Computed values

Mo2AsP3 (Cm) by revPBE (remark: doubtful: it includes the strain energy of another functional's geometry) -> MoP2–MoAs2 mixing energy (C2/m endmembers as reference) 32.53 meV per atom